tetragonal ULu<sub>2</sub>O<sub>6</sub> (space group P4<sub>2</sub>/mnm, no. 136) was studied in HSE06 hybrid DFT, where its calculated band gap equals 3.88 eV. Within HSE06 hybrid DFT, monoclinic IrGa<sub>5</sub>Si<sub>3</sub>O<sub>15</sub> (space group P2<sub>1</sub>/m, no. 11) is found to have a calculated band gap of 2.97 eV.